Computed values

N vacancy in the near-interface region of a SiO2/Si3N4 heterostructure, 1.8 Å into the amorphous Si3N4 from interface 1
functional: TASK
remark: one site in one model; shallow levels aren't counted; the defect moves or rebonds away from this site
stable charge with the Fermi level at the VBM of amorphous Si3N4: 1 e
stable charge with the Fermi level at the CBM of amorphous Si3N4: -1 e